{"formula": "La2SnP", "sg": "Cmcm", "xc": "r2SCAN+rVV10", "product of resistivity and electron mean free path along the least favourable axis [×10⁻¹⁶ Ω m²]": 65.7}